- perovskite BaZrO3 with 6 Sn for Zr in 8 formula units, one quasi-random cell, stress-free, space group P4/mmm, pseudocubic axes a ≤ b ≤ c, single domain at 0 K and fixed strain: DFT (PBEsol) (remark: not checked against measurements; its symmetry isn't settled) effective dielectric constant along the c axis over a ±1 MV/cm field range 26.5, polarization change ΔP along c under an applied field of 1 MV/cm 2.25 μC/cm², stored energy density ∫E dP from 0 to 1 MV/cm along c 1.13 J/cm³
- 4H-SiC (space group P6_3mc), nearest-neighbor Sc_Si–C_i pair, 4H polytype, charge -1, on the Si site with 4 C at 1.88 to 1.89 Å and the C site with 4 Si at 1.89 Å, atom: Sc with 6 C at 2.10 to 2.72 Å, part of the defect: r²SCAN ΔSCF (remark: such values missed their lab check, which had only other elements) Sc 2p binding energy minus that of scandium substituting for silicon in charge state -1 -0.97 eV, initial-state component of the Sc 2p XPS chemical shift, referenced to scandium substituting for silicon in the -1 charge state -0.85 eV, core-hole screening contribution to the Sc 2p binding-energy shift with respect to substitutional Sc_Si with charge -1 -0.12 eV
- amorphous GaZnO_x (Ga/Zn = 1/2), hydroxyl's O at interstitial H (charge +1): HSE06 on r²SCAN geometries (remark: such values missed their lab check; a learned potential made the glass; most sites include a lasting rearrangement of the glass) average absolute ¹⁷O quadrupole coupling constant C_Q for 27 sites 5.82 MHz, smallest absolute ¹⁷O NQCC (C_Q) of 27 oxygen sites 4.25 MHz, maximum absolute nuclear quadrupole coupling constant C_Q of oxygen-17 among 27 sites 7.44 MHz, variability (1 SD) in the magnitude of the ¹⁷O QCC (C_Q) across 27 sites 0.89 MHz, mean absolute ¹⁷O NQCC (C_Q) for the 7 sites with a first coordination shell of 1 Ga and 1 Zn 6.34 MHz, mean absolute ¹⁷O NQCC (C_Q) for the 6 sites with a first coordination shell of 1 Ga and 2 Zn 5.16 MHz
- Cu2O (space group Pn-3m), Na on Cu's site next to Zn on Cu's site, in its lowest form at each charge: DFT (r2SCAN) (remark: not checked against measurements) ΔV_rel (q = +1, E_F = E_V) 9.4 Å^3, ΔV_rel (q = +1, E_F = E_C) 12.3 Å^3, lowest (most negative or least positive) strain derivative of the formation energy among defect orientations, (001) biaxial tension, charge state +1, Fermi level at the valence band maximum -22 meV/%, largest (most positive) strain derivative of the formation energy among defect orientations, (001) biaxial tension, charge state +1, Fermi level at the valence band maximum -13 meV/%, rate of change of the formation energy with uniaxial-stress tensile strain along [110], q = +1, Fermi energy at the valence band edge, lowest value over orientations -19 meV/%, formation energy change per unit tensile strain under [110] uniaxial stress, highest value over orientations, q = +1, E_F at the valence band maximum 13 meV/%
- the reaction MoF5* → MoF4* + F* on Mo(110) precovered with 7.1 CH3 per nm², 1.12 nm² cell: harmonic transition-state theory on r²SCAN+rVV10//rev-vdW-DF2 (remark: the same calculation in rev-vdW-DF2 missed its lab check on clean surfaces' barriers; the layer rearranges into a higher form than its reference, and a lower one may exist; the barrier may be too high, as the path starts above the reactants' lowest state; may be too fast, as any rise to the separated fragments isn't counted) log10 of the forward rate coefficient in s⁻¹ at 200 °C 6.9, log10 of the forward rate coefficient in s⁻¹ at 300 °C 8.0, log10 of the forward rate coefficient in s⁻¹ at 400 °C 8.7
- Q³ α-cristobalite SiO2(101) surface (4.9 SiOH nm⁻²), band of the Hf-O stretch of OH bonded to Hf (mixed with the bend of OH bonded to Hf; the 2nd highest in wavenumber of 3 such; one mode per cell) at the reacting site before the step Hf-O-H* + InMe3 → Hf-O-InMe2* + CH4 (earlier: HfCl4 binds at O-H and loses Cl as HCl, then H2O replaces the grafted group's Cl with OH, releasing HCl (three times)), 1.6 nm² cell: r²SCAN+rVV10 (remark: not checked against measurements; less sure, as it couples to atoms that were held) integrated IR absorption intensity per cell, polarised along the surface normal 1.0 km/mol
- Sn-substituted GaP (F-43m, 3.12% Sn occupancy on the Ga site, 7.7×10²⁰ cm⁻³), periodic array of neutral dopants, at the undoped r2SCAN lattice, no spin-orbit coupling: HSE06 on r²SCAN geometries (remark: not checked against measurements; the sampled k-points may miss some valleys) Fermi level position above the CBM 0.224 eV
- w-ZnO with 2.08% Sn and 2.08% compensating vacancies on the cation sublattice, stress-free, one quasi-random Zn46SnO48 cell: r²SCAN+rVV10 (remark: not checked against measurements) squared thickness-mode coupling factor k_t² 12.0 %
- shorted metal-ferroelectric-metal structure of Pca2_1 Hf0.5Zr0.5O2(001) with N-terminated MoN(0001) as top and bottom electrodes, 8 cation planes thick, ordered alloy, NiAs-type MoN strained to fit the film, abrupt single-domain model, polarization counted from cubic fluorite: RPBE on r²SCAN+rVV10 geometries (remark: the same calculation in r2SCAN+rVV10 missed its lab check; the electrode is strained by up to 8.1%; an electrode reconstructed; includes any change in the interface's bonding) n-type Schottky barrier for P away from the electrode relative to P toward it -0.69 eV
- clean (001)-oriented monoclinic HfO2 surface, Cl atom (bonded to Hf, and to Hf of the surface; one of 2 alike) of intact adsorbed HfCl4, coverage 0.95 per nm²: PBEsol ΔSCF on r²SCAN+rVV10 geometries (remark: its lab check passed, but had no case like this; the surface is metastable, as it has a lower form; partly dissociated, with a bond stretched by over 18%; a bond of the surface opens) Cl 2p3/2 binding energy (referenced to the vacuum level of the adsorbate-free surface, calibrated to one measured line) 204.24 eV
- (0001) face of beta-Si3N4 carrying 6.0 NH2 sites and 6.0 NH sites per nm², band of the bend of NH bonded to two Si (2 modes per cell) at the reacting site before the step Ru(dmbd)(CO)3 → Ru(dmbd)(CO)2* + CO (dmbd = 2,3-dimethylbutadiene), 1.5 nm² cell: r²SCAN+rVV10 (remark: such values missed their lab check in r2SCAN+rVV10) lowest harmonic normal-mode frequency within the band 1210 1/cm, maximum harmonic wavenumber among the band's modes 1227 1/cm, harmonic vibrational frequency for an electric field normal to the surface 1226 1/cm, harmonic wavenumber for an electric field parallel to the surface 1215 1/cm
- Ir(hfac)* to Ir(CF3C(O)CC(CF3)O)* + H* on iridium(100), hfac: hexafluoroacetylacetonate: RPBE//rev-vdW-DF2 energy barrier for the surface reaction from the adsorbed initial state 0.74 eV
- amorphous Ga-Zn oxide (Ga:Zn = 5:1), O atom (bonded to 3 Ga; 2.82 Å from the defect) at interstitial H (charge -1; as a hydroxyl; nearest metals Ga at 2.3 Å, Ga at 2.5 Å, Ga at 2.6 Å, Zn at 2.7 Å and Ga at 2.9 Å): DFT (r2SCAN) (remark: not checked against measurements; a learned potential made the glass; metals trap two of the electrons; without the cell's charged background, about 0.2 eV higher per unit of positive charge; with the core hole its sign may differ) initial-state ΔBE(O 1s) vs. the O mean in the defect-free film -0.12 eV, ΔE_B(O 1s, initial state) with respect to the same site in the defect-free cell -0.10 eV
- amorphous In-Ga oxide (In:Ga = 1:5), O atom (neighbours Ga at 1.83 Å (which has 4 O), Ga at 1.88 Å (4 O), Ga at 1.92 Å (4 O); 2.42 Å from the defect) at an O vacancy (charge +2; the missing O was bonded to 3 Ga; nearest metals Ga at 2.2 Å, Ga at 2.6 Å, Ga at 2.9 Å, Ga at 3.1 Å and Ga at 3.1 Å): r²SCAN ΔSCF (remark: not checked against measurements; a learned potential made the glass; without the cell's charged background, about 0.2 eV higher per unit of positive charge) ΔE_B(O 1s) with respect to the pristine-film O average 1.31 eV
- CH3CH2I* → C2H5* + I* on Rh(111) with 1.3 hfac ligands per nm² preadsorbed, 1.57 nm² cell, hfac: hexafluoroacetylacetonate: optB88-vdW//rev-vdW-DF2 (remark: not checked against measurements) energy of reaction with all species adsorbed separately -1.20 eV
- the first intermediate in the aqueous cleavage of the Si-O bond of SiF3-OSi(OH)3 (a cluster model of SiO2) by H3PO4, 6 further explicit waters, etchant at 1 mol/L, associative path; at this point: adduct: B3LYP-D4/C-PCM distance between the central Si and the leaving O 1.630 Å